{"compound": "the reaction Ti(C6H6)2* → Ti(C6H6)* + C6H6* on Si/Ti-terminated Ti5Si3(0001)", "method": "r2SCAN+rVV10//rev-vdW-DF2", "remark": "this method puts whole depositions too far uphill; run without spin, with rev-vdW-DF2's change with spin added; the program warned about an electronic state", "ΔrE for separately adsorbed species [eV]": -1.62}
{"compound": "elementary step Al(acac)(CH₃)* → Al(acac)* + CH₃* on a Ru(101̄1) slab", "system": "acac: acetylacetonate", "method": "rev-vdW-DF2", "remark": "this method puts whole depositions too far uphill", "ΔrE for separately adsorbed species [eV]": -0.05}
{"compound": "Ni(CH₂CHCH₂)* + H* → Ni* + CH₃CHCH₂* step on the Al-terminated (101̄1) facet of Ni₂Al₃", "method": "optB88-vdW//rev-vdW-DF2", "remark": "this method puts whole depositions too far uphill", "ΔrE for separately adsorbed species [eV]": 0.09}
{"compound": "elementary step CH₃OH* → CH₂OH* + H* on (CH₃)₃CN-covered Mo(321) with 3.0 preadsorbed (CH₃)₃CN per nm²", "system": "1.67 nm² cell", "method": "optB88-vdW//rev-vdW-DF2", "remark": "not checked against measurements; the layer has a lower arrangement that the search missed; the search may have missed a lower arrangement of the layer", "ΔrE for separately adsorbed species [eV]": -0.70}
{"compound": "the reaction CH3OH* → CH3O* + H* on Al-terminated D023-ZrAl3(110)", "method": "RPBE//rev-vdW-DF2", "remark": "not checked against measurements", "ΔrE for separately adsorbed species [eV]": -1.14}
{"compound": "reaction Ir(MeCp)(cod)* → Ir(cod)* + (MeCp)* on Ir(100)", "system": "cod: 1,5-cyclooctadiene", "method": "r2SCAN+rVV10//rev-vdW-DF2", "remark": "this method puts whole depositions too far uphill", "ΔrE for separately adsorbed species [eV]": -4.36}
{"compound": "splitting of surface-bound Si₃H₈ into surface-bound SiH₃SiH₂SiH₂ and one hydrogen adatom on the Si termination of C54-TiSi₂(111) precovered with N(CH₃)₂ at an areal density of 3.7 nm⁻²", "system": "1.36 nm² cell", "method": "RPBE//rev-vdW-DF2", "remark": "not checked against measurements; an adsorbed state may be short-lived; it may split as it lands; the layer rearranges into a higher form than its reference, and a lower one may exist", "ΔrE for separately adsorbed species [eV]": 0.64}
{"compound": "hydroxylated Al₂O₃(0001) of the α phase, with 15.3 bridging OH groups per nm²", "system": "reaction O-H* + Al2Me6 → O-Al2Me5* + CH4 (first ligand exchange), 1.37 nm² cell", "method": "rev-vdW-DF2//r2SCAN+rVV10", "remark": "not checked against measurements", "reaction energy from separated reactants to separated products [eV]": -2.15, "overall reaction energy at the most favourable site found (isolated reactants → isolated products) [eV]": -2.25, "energy of reaction with all products still adsorbed, relative to the isolated reactants [eV]": -2.36, "E_des of the gas-phase product [eV]": 0.21}
{"compound": "hydrogenated silicon-rich silicon nitride (SRN, a-SiN:H, H atomic fraction 13%) represented by Si₅₂N₅₆H₁₆", "system": "reaction Si-H + HCl → Si-Cl + H2 of one molecule with one Si-H bond, lowest found in a search over such bonds", "method": "r2SCAN on r2SCAN+rVV10 geometries", "remark": "the same calculation in r2SCAN+rVV10 missed its lab check on reaction energies; the glass is a bond-switching model", "ΔEr (free gas + empty glass → reacted glass + free gaseous byproduct, < 0 if favorable) [eV]": -1.09}
{"compound": "elementary step Rh(cod)(ads) → Rh(ads) + cod(ads) on Rh(100)", "system": "cod: 1,5-cyclooctadiene", "method": "optB88-vdW//rev-vdW-DF2", "remark": "this method puts whole depositions too far uphill", "ΔrE for separately adsorbed species [eV]": 0.44}
{"compound": "otherwise uncovered (110) surface of InP", "system": "reaction H* + H* → H2(g) (recombinative desorption) at two bonded surface atoms (In-H and P-H), 1.47 nm² cell", "method": "ωB97M-V//r2SCAN+rVV10", "remark": "not checked against measurements", "reaction energy including product desorption [eV]": 0.38, "ΔE(ads. products), pre-desorption reaction energy [eV]": 0.25, "desorption energy of the gas-phase product [eV]": 0.12}
{"compound": "the reaction CH3CHCHC* → CH2CHCHC* + H* on Al/Cu-terminated θ-CuAl2(101)", "method": "r2SCAN+rVV10//rev-vdW-DF2", "remark": "not checked against measurements; the surface itself rearranges", "ΔrE for separately adsorbed species [eV]": 0.21}
{"compound": "(101) surface of α-cristobalite SiO₂ with 4.9 Q³ silanols per nm²", "system": "reaction O-AlMe(OiPr)* + NH3 → O-AlMe(NH2)* + iPrOH (co-reactant's ligand exchange; following O-H* + AlMe2(OiPr) → O-AlMe(OiPr)* + CH4; the grafted Al is bonded to one O and one OH of the surface), 1.63 nm² cell", "method": "RPBE//r2SCAN+rVV10", "remark": "not checked against measurements", "overall reaction energy at the most favourable site found (isolated reactants → isolated products) [eV]": 0.46, "energy of reaction with all products still adsorbed, relative to the isolated reactants [eV]": 0.13}
{"compound": "pristine MgO(100) surface", "system": "ligand transfer O* + SOBr2 → O-SOBr* + Br*, which hands Br to a top Mg atom (originally bonded to 5 O), 1.41 nm² cell", "method": "rev-vdW-DF2//r2SCAN+rVV10", "remark": "not checked against measurements; the ligand ends on another atom", "reaction energy from the separated reactants to the product [eV]": -1.07}
{"compound": "surface reaction CH₂CH(CH₂)O(ads) + O(ads) → CH₂CH(CH)O(ads) + OH(ads) on Pt(111)", "method": "rev-vdW-DF2", "remark": "not checked against measurements", "ΔrE for separately adsorbed species [eV]": 0.58}
{"compound": "amorphous Si₂N₂O terminated with 1.7 NH₂, 3.4 OH and 3.4 NH groups per nm²", "system": "etch step (*NH)(*O)Si(OH)2 + H2O(g) → (*O)Si(OH)3 + *NH2 (H2O breaking the Si-N back bond; once the site has reacted with 1 H2O), at the Si that starts bonded to O at 1.62, O at 1.63, O at 1.66 and N at 1.71 Å, whose 1.71 Å bond breaks, 1.18 nm² cell", "method": "r2SCAN+rVV10", "remark": "not checked against measurements; its edge-sharing tetrahedra may be unusually reactive; one patch of a glass that a learned potential made; one site of one small amorphous model; the surface is metastable, as it has a lower form", "reaction energy from separated reactants to product [eV]": 0.81}
{"compound": "otherwise clean Si(001)-2×1", "system": "reaction I* + H* → HI(g) (recombinative desorption) at facing atoms of two dimer rows (Si-I and Si-H), 2.36 nm² cell", "method": "RPBE//r2SCAN+rVV10", "remark": "not checked against measurements; a state with two lone dangling bonds may have a lower, spin-polarized form", "reaction energy including product desorption [eV]": 1.98}
{"compound": "reaction Co(EtCp)2* → Co(cyclo[C(CHCH3)CHCHCHCH])(EtCp)* + H* on Co/Si-terminated CoSi2(110)", "method": "optB88-vdW//rev-vdW-DF2", "remark": "this method puts whole depositions too far uphill", "ΔrE for separately adsorbed species [eV]": 0.26}
{"compound": "reaction Cu(Cp)* → Cu* + (Cp)* on Cu(111)", "method": "RPBE//rev-vdW-DF2", "remark": "this method puts whole depositions too far uphill", "ΔrE for separately adsorbed species [eV]": 0.76}
{"compound": "I abstraction from adsorbed SiIOC(CH₃)(CHC(CH₃)(O)) to give adsorbed SiOC(CH₃)(CHC(CH₃)(O)) and adsorbed I on the Sc/Si-terminated ScSi(010) surface (axes c < a < b)", "method": "rev-vdW-DF2", "remark": "not checked against measurements", "ΔrE for separately adsorbed species [eV]": -0.90}
{"compound": "(100)-oriented Si₀.₅Ge₀.₅ with a 2×1 surface whose dimer atoms each carry one H", "system": "etch step H2O2(g) → H2O (near the surface, with no covalent bond to it) + O (on a further Ge and a further Si), with the surface's Ge-Si parted (the first reaction of H2O2 near the Ge-Si dimer bond of (*Ge)(*Si)(*SiH)GeH), at a site with one Ge that starts bonded to H at 1.54, Si at 2.40, Si at 2.46 and Ge at 2.44 Å, 1.22 nm² cell", "method": "r2SCAN+rVV10", "remark": "not checked against measurements; one random arrangement of the alloy", "reaction energy from separated reactants to product [eV]": -4.74}
{"compound": "reaction HfBr4* + Si* → HfBr3* + SiBr* on Si-terminated HfSi(210) (axes b < c < a)", "method": "rev-vdW-DF2", "remark": "this method puts whole depositions too far uphill", "ΔrE for separately adsorbed species [eV]": 0.38}
{"compound": "reaction Hf(NH2)CpCl2* → Hf(NH2)CpCl* + Cl* on Hf/N-terminated HfN(100)", "method": "RPBE//rev-vdW-DF2", "remark": "this method puts whole depositions too far uphill", "ΔrE for separately adsorbed species [eV]": -0.21}
{"compound": "glassy CaMgSi₂O₆", "system": "reaction Ca-O + NH3 → Ca-NH2 + H-O of one molecule with one Ca-O bond, at one 2.41 Å bond picked as typical, with the attacked Ca bonded to 7 O, and the leaving O to 1 Si and 3 Ca at angles of 98°, 101° and 161° to the bond", "method": "rev-vdW-DF2 on r2SCAN+rVV10 geometries", "remark": "the same calculation in r2SCAN+rVV10 missed its lab check on reaction energies; a learned potential made the glass; other bonds change too; the search is unsure in glasses with a metal; the attacked bond doesn't fully break; includes a lasting rearrangement of the glass", "energy of reaction from the separated gas molecule and glass, negative when energetically favored [eV]": 1.45}